CoMnC2O6 (R-3) was studied in PET-OMat-S (machine-learned potential), where its Voigt–Reuss–Hill shear modulus equals 50.32 GPa, its modulus of elasticity (Hill average) equals 129.9 GPa, its elastic stiffness c11 equals 214.5 GPa, its elastic stiffness c12 equals 80.16 GPa, its elastic stiffness c13 equals 65.01 GPa and its elastic stiffness c33 equals 123.8 GPa.
Cd3S2Te (P3m1) was studied in r2SCAN, where its Voigt–Reuss–Hill shear modulus equals 15.85 GPa, its modulus of elasticity (Hill average) equals 43.16 GPa, its elastic stiffness c11 equals 78.75 GPa, its elastic stiffness c12 equals 40.30 GPa and its elastic stiffness c13 equals 36.24 GPa.